{"formula": "Pca2_1 Hf₀.₅Zr₀.₅O₂ (010) slab in vacuum (6 cation layers)", "case": "polar axis: c, ordering: alternate Hf and Zr planes, adsorbate loading per face: 1 NH₃ per 27 Å²", "xc": "one-shot HSE06 on r²SCAN+rVV10 orbitals and geometries", "remark": "not checked against measurements", "surface energy per unit area (mean of both faces, relative to the crystal and free NH3 at 0 K) [J/m²]": 1.0, "E_rel w.r.t. monoclinic P21/c bulk and NH₃(g) at 0 K [meV per cation]": 344.7, "bulk energy of the parent phase with respect to monoclinic P21/c bulk [meV per cation]": 66.1, "[E(slab + n NH₃) − E(bare slab) − n E(NH₃)]/n [eV]": -1.367}
{"formula": "AlCu", "sg": "C2/m", "case": "(110) surface plane, outer planes as cut: Cu/Al/Cu/Al at depths of 0.0/0.2/0.6/1.0 Å, axes: 12.1 × 4.1 × 6.9 Å", "xc": "r²SCAN+rVV10//rev-vdW-DF2", "remark": "not checked against measurements", "surface energy per unit area (at mid-range chemical potentials) [J/m²]": 1.9}
{"formula": "Al₂Pt", "sg": "Fm-3m", "case": "(311) surface plane, outer planes as cut: Al/Al/Pt/Al at depths of 0.0/0.9/1.3/1.8 Å", "xc": "RPBE//rev-vdW-DF2", "remark": "not checked against measurements", "surface energy per unit area (at mid-range chemical potentials) [J/m²]": 1.3}
{"formula": "Al", "sg": "Fm-3m", "case": "(557) surface, unreconstructed, vicinal to (111)", "experimental value": "Al (Fm-3m): mean surface energy = 1.14 J/m² (in ultra high vacuum or helium)", "xc": "RPBE on rescaled PBEsol geometries", "remark": "not checked against measurements", "surface energy per unit area [J/m²]": 0.8}